DFT results

Crystal & Space group & Functional & Result \\
\hline
Yb2NiRuO6 & C2/m, #12 & r2SCAN+U & energy of formation -2.35 eV/atom \\
C6H4N2O5 & P2_12_12_1, #19 & r2SCAN+rVV10 & energy above hull 480 meV/atom; cohesive energy 4.97 eV/atom; density 1.83 g/cm³ \\
CaLaNi4Si2 & P-6m2 & r2SCAN & width of hyperbolic range 0.21 eV; mean interband ε2 from 800 to 2500 nm 22 \\
CdNpTiO6 & P-31c, #163 & r2SCAN & nearest neighbours (Ti–O) 1.97 Å; nearest neighbours (Np–O) 2.06 Å; nearest neighbours (Cd–O) 2.34 Å \\
RuAs3 & P-1, #2 & r2SCAN & bulk modulus 129 GPa \\
C4H5O3F3 & C2, #5 & r2SCAN+rVV10 & distance to the next valence band 0.07 eV \\
Ti5Co2 & C2/c, #15 & r2SCAN & states at the Fermi level 0.48 per eV per atom \\
Ag2RuO4 & C2/m & r2SCAN & energy of formation -0.60 eV/atom \\
La2SbS5Br & Pnma, #62 & r2SCAN shifted to the HSE06 gap & refractive index at long wavelengths 2.76; electronic permittivity 7.64; refractive index at 589 nm 3.47; birefringence at long wavelengths 0.603; birefringence at 589 nm 1.869; onset of direct absorption at 1 per μm 2.19 eV \\
Zr2TiSnO8 & P2, #3 & r2SCAN & bulk over shear modulus 2.51; longitudinal sound speed 7.18 km/s; transverse sound speed 3.66 km/s; mean sound speed 4.10 km/s; Debye temperature 537 K; minimum lattice thermal conductivity 1.6 W/(m K) \\
TiO(SeO4) & Pnma, #62 & r2SCAN shifted to the HSE06 gap & onset of direct absorption at 1 per μm 3.85 eV; calculated onset above band gap 0.00 eV; onset of direct absorption at 10 per μm 3.89 eV; direct absorption at 589 nm 0.00 per μm; efficiency of an ideal solar cell 0.5 μm thick by direct absorption 0.2 % \\
YbPdSn & Pnma & r2SCAN & shear modulus 28.4 GPa; Young's modulus 76.6 GPa; Poisson ratio 0.35; density 10 g/cm³; hydrostatic bulk modulus 82.2 GPa; universal anisotropy index 0.39 \\
Sr2MnTaO6 & I4/mmm & HSE06 & calculated band gap 2.46 eV \\
Y5NiRu4 & P4/mmm, #123 & r2SCAN & volume 19.4 Å³/atom \\
LaYAg2Sn2 & P3m1, #156 & r2SCAN & nearest neighbours (Ag–Sn) 2.79 Å; nearest neighbours (Y–Ag) 3.07 Å; nearest neighbours (La–Ag) 3.27 Å \\
FeN2F2 & C2/m, #12 & r2SCAN+rVV10 & gap slope with pressure -5.2 meV/GPa; calculated gap slope with log volume 0.08 eV; calculated least direct gap slope with log volume 0.04 eV; log moment slope with log volume 0.00; hydrostatic bulk modulus 16.3 GPa \\